Calculated properties

We ran DFT-r2SCAN on Nb₂VAu₂ intermetallic (I4/mmm, No. 139) and found that its density of electronic states g(E) within roughly 0.2 eV on either side of the Fermi level is 0.730 states/eV per atom.

We ran DFT (LDA) on Si3GeC2 (Cmc21) and found that its average electron effective mass is 0.30 mₑ.

When Pt2PdSn6 (P-3m1) is calculated with DFT-HSE06 (remark: doubtful: it includes the strain energy of another functional's geometry), the E_f is -0.50 eV/atom.

We ran r²SCAN+rVV10 on a neutral K-site vacancy in dittmarite-type KH₂CoPO₅ (relative to the pure elements, supercell of 40 atoms) (remark: doubtful: it includes the strain energy of another functional's geometry) and found that its defect formation enthalpy ΔHf is 3.97 eV.

When Tl₂HfCl₄I₂ (C2/m, No. 12) is calculated with DFT-r2SCAN, the B0 is 14 GPa.

We ran r²SCAN+rVV10 on Zr₄N₅ (zirconium nitride) (C2/m, No. 12) and found that its E_f is -1.91 eV/atom.

We ran r²SCAN+D3(BJ)+SOC on Ga substituting for Si (site 2 of 3) in VSiC2 (P3m1) (1 in 12) and found that its density of electronic states g(E) within roughly 0.4 eV on either side of the Fermi level is 0.362 states/eV per atom.

When a (11-20)-oriented surface of ordered K₀.₅Na₀.₅HgBr₃ (R-3, No. 148) (slab thickness = 7.1 Å) is calculated with EV93, the calculated direct band gap is 2.794 eV.

We ran DFT (LDA) on BaCuGa₃ intermetallic (I4mm, No. 107) and found that its density of electronic states g(E) within roughly 0.4 eV on either side of the Fermi level is 0.435 states/eV per atom.

When CaV₂O₅ (calcium vanadium oxide) (P2₁/m, No. 11) is calculated with r²SCAN+D3(BJ)-ATM, the largest on-site spin moment is 0.759 μ_B.

When a substitutional Hf impurity at the La site in Mg₆La₂Si₃ (magnesium lanthanum silicide) (P31m, No. 157) (sublattice concentration 1/12) is calculated with DFT-HSE06, the density of electronic states g(E) within roughly 0.4 eV on either side of the Fermi level is 0.176 states/eV per atom.

We ran DFT-PBEsol on a (11-20)-oriented surface of Fe₄PtNi₃ intermetallic (R3m, No. 160) (slab thickness = 6.4 Å) and found that its work function φ is 4.53 eV.

When TiNH (P4/nmm, No. 129) is calculated with DFT-r2SCAN, the average volume per atom is 9.5 Å^3/atom.

We ran DFT-HSE06 on a substitutional Ta impurity at the W site in RbWCl₆ (rubidium tungsten chloride) (R-3m, No. 166) (sublattice concentration 1/4) (remark: doubtful: the cells may be in different spin or electronic states, so their differences needn't come from the stated change) and found that its density of electronic states g(E) within roughly 0.4 eV on either side of the Fermi level is 0.346 states/eV per atom.

We ran GW (G₀W₀@r²SCAN) on spinel MgGa₂O₄ and found that its calculated energy gap is 5.72 eV.

When a substitutional Ru impurity at the W site in WAl₅ intermetallic (P6₃22, No. 182) (sublattice concentration 1/6) is calculated with DFT-r2SCAN, the substitutional energy is -0.79 eV.